1. CdScAsS (space group #160): AM05 V/N 27 Å³ per atom
2. Zr2PdSi2 (space group #71): HISS theoretical Eg 0.0 eV
3. MoPt2-type WPt2, at a pressure of 12 GPa: PET-OMAD-S (machine-learned potential) lowest optical phonon frequency at Γ (imaginary shown as negative) 118.0 cm-1
4. Fe (space group Fm-3m): PET-OMAD-S (machine-learned potential) Hill-averaged shear modulus GH 197.7 GPa, E_Hill 486.4 GPa, elastic constant C11 493.5 GPa, elastic constant C12 203.8 GPa, elastic constant C44 243.5 GPa, Hill-averaged Poisson ratio 0.230 [experiment: Fe (Im-3m): shear modulus = 80.26 GPa (298 K, 99.9% Fe); Fe (α, Im-3m): Poisson's ratio = 0.28 (293 K); Fe (α, bcc, Im-3m): Young's modulus = 207 GPa (298 K)]